First-principles data

Crystal & Symmetry & Case & Method & Remark & Substitution energy E$_{sub}$ [eV] \\
\hline
Hf$_{2}$ScLiO$_{6}$ & R3, rhombohedral & Co substituting for Li, 1 in 4 & HSE & doubtful: it includes the strain energy of another functional's geometry & 2.7 \\
A15 V$_{3}$Sb & Pm$\bar{3}$n, cubic & Ge substituting for Sb, 1 in 8 & HSE & - & -0.4 \\
In$_{3}$Se$_{4}$ & R$\bar{3}$m, rhombohedral & Co substituting for In (3-fold site), 1 in 12 & r²SCAN+rVV10 & doubtful & 1.1 \\
InHfMg$_{2}$ & P4/mmm, tetragonal & Cd substituting for In, 1 in 8 & GGA-PBEsol & - & 0.5 \\
platinous sulfide & P4$_{2}$/mmc, tetragonal & Mo substituting for Pt, 1 in 16 & GGA-PBEsol & - & 2.2 \\
La2Pd4AgSb3 & C222 & Bi substituting for Sb (5-fold site), 1 in 9 & GGA-PBEsol & - & 0.7 \\
Hf5Ti2C7 & P-1 & P substituting for C (site 2 of 4), 1 in 14 & GGA-PBEsol & - & 0.8 \\
SnTi$_{2}$ & P6$_{3}$/mmc, hexagonal & Be substituting for Sn, 1 in 12 & GGA-PBEsol & doubtful & 1.2 \\
TaHf$_{2}$VC$_{4}$ & R$\bar{3}$m, rhombohedral & Ti substituting for Hf, 1 in 8 & MS-PBEl & doubtful: it includes the strain energy of another functional's geometry & 0.2 \\
Ti2GaN & P63/mmc & Mo substituting for Ti, 1 in 16 & rev-vdW-DF2 & doubtful: it includes the strain energy of another functional's geometry & 1.8 \\
δ′-Ti2N & I41/amd & W substituting for Ti, 1 in 20 & HSE & doubtful: it includes the strain energy of another functional's geometry & 1.9 \\
Mo$_{3}$B$_{2}$ & P4/mbm, tetragonal & Zr substituting for Mo (12-fold site), 1 in 18 & PET-OMat-S (machine-learned potential) & - & 0.1 \\
AlScLu$_{2}$O$_{6}$ & C2/m, monoclinic & Zr substituting for Sc, 1 in 4 & HSE & - & 2.5 \\
Ni2Ge & P63/mmc & As substituting for Ni (11-fold site), 1 in 24 & vdW-DF-cx & doubtful: it includes the strain energy of another functional's geometry & 2.6 \\
ordered Hf$_{0.5}$Ti$_{0.5}$S$_{1.5}$Se$_{0.5}$ & Cm, monoclinic & Te substituting for S (site 6 of 6), 1 in 18 & HSE06+D3(BJ) & doubtful: it includes the strain energy of another functional's geometry & 1.3 \\
AlB2-type ScB2 & P6/mmm & Ga substituting for B, 1 in 16 & HSE & - & 2.6 \\
calcium difluoride & Fm$\bar{3}$m, cubic & Ru substituting for Ca, 1 in 8 & r²SCAN & doubtful: the run may have ended in a false, metastable or unconverged electronic or spin state & 9.2 \\
hexagonal InGaO3 & P63/mmc & Ir substituting for Ga, 1 in 6 & GGA-PBEsol & - & 5.7 \\
BeHgS2 & I-42d & Ag substituting for Be, 1 in 8 & GGA-PBEsol & - & 3.0 \\
Ni$_{9}$NbSi$_{2}$ & P4/mmm, tetragonal & Ag substituting for Ni (site 1 of 4), 1 in 36 & r²SCAN & - & 2.4 \\
Ge3N4 & P31c & Zn substituting for Ge (site 1 of 2), 1 in 12 & HSE & - & 4.2 \\
Pt3In2 & P63/mmc & Hg substituting for In (site 2 of 3), 1 in 16 & HSE & doubtful & 1.4 \\
Hg$_{3}$Se$_{2}$Te & Pmm2, orthorhombic & Al substituting for Hg (site 4 of 4), 1 in 12 & PET-MAD-S 1.6 (machine-learned potential) & - & -1.5 \\
NaCl-type magnesium selenide & - & Si substituting for Mg, 1 in 27 & LDA & doubtful: it includes the strain energy of another functional's geometry & 2.7 \\
Sn$_{2}$NiCa$_{2}$ & C2/m, monoclinic & Al substituting for Sn (9-fold site), 1 in 12 & HSE & doubtful: it includes the strain energy of another functional's geometry & 0.9 \\
Zr$_{2}$Hf$_{2}$CN$_{3}$ & P3m1, trigonal & Bi substituting for Zr (next to 6 N), 1 in 8 & PET-OMAD-S (machine-learned potential) & - & 6.7 \\
TlAgNa$_{2}$F$_{6}$ & R3, rhombohedral & In substituting for Tl, 1 in 4 & r²SCAN & doubtful & -3.2 \\
WBa$_{2}$O$_{3}$F$_{4}$ & Cc, monoclinic & Se substituting for O (site 3 of 3), 1 in 12 & GGA-PBEsol & - & 4.9 \\
Rh$_{2}$La$_{3}$ & R$\bar{3}$, rhombohedral & Zr substituting for La (4-fold site), 1 in 18 & SevenNet-l3i5 (machine-learned potential) & - & 0.6 \\
Ba$_{4}$Ge$_{2}$O & P2$_{1}$/m, monoclinic & Pb substituting for Ge (site 1 of 2), 1 in 8 & HSE & - & -0.2 \\
TiAl2 & I41/amd & Bi substituting for Ti, 1 in 8 & PET-MAD-S 1.6 (machine-learned potential) & - & 3.5 \\
CdSiN$_{2}$ & Pna2$_{1}$, orthorhombic & C substituting for N (site 2 of 2), 1 in 16 & r²SCAN & - & 3.4 \\